Computed values

Formula  Symmetry  Case  Theory  Remark  Result
MgYLa2O  P4/mmm  -  PBEsol  -  E_form -1.24 eV atom⁻¹
Ba2HgO2Br2  C2/m  uniaxial strain ∥ [001]: +2.4%, transverse dimensions constant  HSE06+BSE  -  lowest direct exciton binding energy 1.329 eV; EX (lowest bright state) 4.469 eV; RI at 589 nm (incl. excitons) 2.076
Hf2CrN3  Immm  +1.5% biaxial strain parallel to (001)  AM05  -  computed electronic band gap 0.00 eV
Cd3Pt4Al  I4/mmm  -  PET-OMAD-S (machine-learned potential)  without LO-TO splitting  maximum zone-center phonon frequency (no LO-TO splitting) 255 cm^-1
V2Cu  P21/m  -  optB86b-vdW  -  DOS within ~0.2 eV of EF 1.069 states/eV per atom
AsF4  P1  at 6 GPa  rVV10  without LO-TO splitting  maximum zone-center phonon frequency (no LO-TO splitting) 707 cm^-1
Pd4Zn3Al  I4/mmm  -  TM  doubtful: the cell isn't fully relaxed  V/N 13.8 Å³ per atom
Ru3Zn  I4/mmm  -  HISS+SOC  -  computed electronic band gap 0.00 eV